First-principles data

Pb2BiAsO6 (P4/mmm) was studied in PBE, where its DOS at the Fermi level equals 0.173 states/eV per atom.
Within PBEsol, InGaSbAs (R3m) is found to have a DOS at the Fermi level of 0.105 states/eV per atom.
CaF2-type nickel disilicide (biaxially strained by +1.5% in the (111) plane) was studied in PBE, where its DOS at the Fermi level equals 0.310 states/eV per atom, its mean Fermi speed equals 6.761 10⁵ m/s, its energy difference ΔE with respect to the unstrained lattice equals 4.288 meV/atom and its direction-averaged in-plane stress σ_ip (positive for tension) equals 3.529 GPa.
Within PBE, GaAlNP (Pmm2) (-1% [100] uniaxial strain) is found to have a DOS at the Fermi level of 0.044 states/eV per atom, an energy difference ΔE with respect to the unstrained lattice of 0.948 meV/atom and a uniaxial normal stress (compression negative) of -1.902 GPa.
Within LDA, RuO2 (I41/amd) is found to have a DOS at the Fermi level of 0.713 states/eV per atom.
NbMoSe3S (P3m1) (+3% biaxial strain in the (0001) plane, other dimensions held) was studied in PBE+D3(BJ), where its DOS at the Fermi level equals 0.538 states/eV per atom, its energy difference ΔE with respect to the unstrained lattice equals 23.73 meV/atom and its direction-averaged in-plane stress σ_ip (positive for tension) equals 6.008 GPa.
Within PBE, NbMnCoIn intermetallic (F-43m) (using the NbMnCoAl cell parameters) is found to have a DOS at the Fermi level of 0.152 states/eV per atom and a mean Fermi speed of 1.788 10⁵ m/s.
Within r²SCAN, MoSb (molybdenum antimonide) (Pm-3m) is found to have a DOS at the Fermi level of 0.836 states/eV per atom, a mean Fermi speed of 5.078 10⁵ m/s, a Voigt–Reuss–Hill shear modulus of 91.20 GPa, a VRH Young's modulus of 232.7 GPa, an elastic stiffness coefficient c11 of 300.5 GPa and an elastic stiffness coefficient c12 of 109.4 GPa.
Ni6BSn2 (P-62m) was studied in r²SCAN, where its DOS at the Fermi level equals 0.481 states/eV per atom.
Within RPBE, WMoO4 (tungsten molybdenum oxide) (Cmmm) (+0.75% [010] uniaxial strain) is found to have a DOS at the Fermi level of 0.299 states/eV per atom.
Within PBEsol, AlGa3N2P2 (P3m1) (biaxially strained by +2.4% in the (0001) plane) is found to have a DOS at the Fermi level of 0.092 states/eV per atom, an energy difference ΔE with respect to the unstrained lattice of 11.61 meV/atom and a direction-averaged in-plane stress σ_ip (positive for tension) of 4.829 GPa.
Within r²SCAN, Mo3Ag intermetallic (Pm-3n) is found to have a DOS at the Fermi level of 0.647 states/eV per atom.